Simulation summary

Within HSE06 ΔSCF on r²SCAN geometries, a pair made of a carbon antisite on the silicon site and a carbon antisite on the silicon site in 4H-SiC (4H polytype, charge +2, on the Si site with 4 C at 1.88 to 1.89 Å, atom: C with 4 C at 1.49 to 1.85 Å, part of the defect) (remark: such values missed their lab check) is found to have a C 1s XPS chemical shift vs. the mean of all carbon sites in the defect-free crystal of 4.53 eV. Within r²SCAN ΔSCF, a pair made of magnesium on the boron site and carbon on the boron site in hexagonal BN (at the measured lattice, charge 0, atom: C with 3 N at 1.30 to 1.41 Å, part of the defect) (remark: such values missed their lab check) is found to have a C 1s binding energy minus that of carbon substituting for nitrogen in charge state -1 of 8.60 eV, an initial-state term of ΔE_B(C 1s) (reference: C on the N site, defect charge -1) of 8.45 eV and a final-state relaxation contribution to the C 1s BE shift (reference: C on the N sublattice at charge -1) of 0.15 eV. Within r²SCAN ΔSCF on r²SCAN+rVV10 geometries, a C atom (bonded to 3 H and Zn) of intact adsorbed ZnMe2 on hydroxylated (-111) face of monoclinic-phase HfO2 bearing 2.3 terminal and 2.3 bridging OH groups per square nanometer (coverage 0.76 × 10¹⁴ cm⁻²) (remark: not checked against measurements) is found to have a core-level C 1s binding-energy shift (relative to C bonded to 3 H and Zn in gaseous ZnMe2) of -1.13 eV, an initial-state part of the C 1s shift (relative to C bonded to 3 H and Zn in gaseous ZnMe2) of 0.24 eV and a final-state (screening) part of the C 1s shift (relative to C bonded to 3 H and Zn in gaseous ZnMe2) of -1.37 eV. Within r²SCAN ΔSCF on r²SCAN+rVV10 geometries, a C atom (in C2H3O2; bonded to 3 H and C) of reacted acetic acid (split into C2H3O2 (on Y) and H (on O)) on hydroxylated bixbyite Y2O3(111) substrate with 3.1 × 10¹⁴ bridging OH groups/cm² (coverage 0.52 × 10¹⁴ cm⁻²) (remark: not checked against measurements; other products may be lower) is found to have a C 1s core-level shift (CLS) from the line of C with bonds to 3 H and to C in gas-phase AcOH of -1.64 eV, an initial-state contribution to the C 1s core-level shift relative to C bonded to 3 H and C in gas-phase AcOH of -0.53 eV and a C 1s final-state shift vs. C with 3 H and one C as nearest neighbors in AcOH vapor of -1.11 eV.